First-principles data

Compound  Space group  Case  Functional  Remark  Defect formation enthalpy ΔHf [eV]
Ba₃Zr₂TaO₉  P3̄m1  neutral O monovacancy (next to 2 Zr), 30-atom cell, from the pure elements  DFT (LDA)  doubtful: it includes the strain energy of another functional's geometry  7.3
ordered W₀.₅Mo₀.₅Se₂  R3m  neutral antisite W on the Mo sublattice, 24-atom cell, from the pure elements  DFT (LDA)  doubtful: it includes the strain energy of another functional's geometry  0.5
CuZnCr₄S₈  I4̄m2  neutral Cu self-interstitial, 28-atom cell, from the pure elements  SevenNet-l3i5 (machine-learned potential)  -  0.8
ordered PbS₀.₈₇₅Se₀.₁₂₅  Cmmm  neutral antisite Pb on the S sublattice (site 1 of 3), 32-atom cell, from the pure elements  PET-OMat-S (machine-learned potential)  -  3.0
Mg₅Ag₄Cu  P4/mmm  neutral Mg monovacancy (site 3 of 3), 40-atom cell, from the pure elements  DFT-r2SCAN  doubtful  1.7
Hf2MoPd  Fm-3m  neutral Pd vacancy, 32-atom cell, from the pure elements  vdW-DF2  doubtful: it includes the strain energy of another functional's geometry  2.2
Pd₆AuSn₁₂  R3̄  neutral Sn monovacancy (4-fold site), 38-atom cell, from the pure elements  DFT-r2SCAN  doubtful  1.1
PtGaSi  P4/nmm  neutral Si monovacancy, 24-atom cell, from the pure elements  DFT-HSE06  doubtful: it includes the strain energy of another functional's geometry  1.2
Ge6SSe4Te  P1  neutral Ge vacancy (site 4 of 6), 24-atom cell, from the pure elements  DFT (LDA)  doubtful: it includes the strain energy of another functional's geometry  0.6
Ge₁₀SiC  Cm  neutral Ge self-interstitial, 36-atom cell, from the pure elements  PET-MAD-S 1.6 (machine-learned potential)  -  1.5
SrMg2Rh  R3m  neutral Rh-on-Mg antisite (site 2 of 2), 32-atom cell, from the pure elements  r²SCAN-L  doubtful: it includes the strain energy of another functional's geometry  0.3
La₃PdGe₃  Imm2  neutral Ge monovacancy (next to 2 Ge), 35-atom cell, from the pure elements  DFT-HSE06  doubtful: it includes the strain energy of another functional's geometry  2.0
MgTiTa2O8  C2  neutral Ti-on-Ta antisite (8-fold site), 24-atom cell, from the pure elements  DFT-HSE06  doubtful: it includes the strain energy of another functional's geometry  3.1
ordered PtSe₁.₅Te₀.₅  -  neutral Pt monovacancy (next to 4 Se and 2 Te) in a sheet, 24-atom cell, from the pure elements  SevenNet-l3i5 (machine-learned potential)  doubtful: it includes the strain energy of another functional's geometry  2.1
Fe₂Pt₄Ni₃  C2/m  neutral Fe monovacancy, 36-atom cell, from the pure elements  DFT-PBEsol  -  1.9
TaNi₉Si₂  P4/mmm  neutral Ta monovacancy, 48-atom cell, from the pure elements  DFT-r2SCAN  -  2.5
La2Rh4CuSn3  P-4m2  neutral Rh vacancy (site 1 of 3), 30-atom cell, from the pure elements  DFT-r2SCAN  -  1.3
NiAl  I4₁/amd  neutral Al monovacancy, 36-atom cell, Ni-rich  DFT-PBEsol  -  1.1
Ge₉Si₂C  P3m1  neutral Ge monovacancy (site 2 of 9), 48-atom cell, from the pure elements  DFT (LDA)  doubtful: it includes the strain energy of another functional's geometry  3.1
RbZn₂BO₃Br₂  R32  neutral B monovacancy, 36-atom cell, from the pure elements  r²SCAN+D3(BJ)-ATM  doubtful: it includes the strain energy of another functional's geometry  11.2
Ga₆Al₂AsSb₇  P3m1  neutral antisite As on the Al sublattice (site 1 of 2), 48-atom cell, from the pure elements  SevenNet-l3i5 (machine-learned potential)  -  1.1
Zr2N2O  I4/mmm  neutral N vacancy, 25-atom cell, from the pure elements  r²SCAN+D3(BJ)  -  4.2
Cd₆S₄SeTe  P3m1  neutral Cd monovacancy (site 1 of 6), 36-atom cell, from the pure elements  DFT-PBEsol  -  3.6
Pb₄SSeTe₂  P2/m  neutral antisite S on the Te sublattice (site 2 of 2), 32-atom cell, from the pure elements  DFT-HSE06  doubtful: it includes the strain energy of another functional's geometry  0.0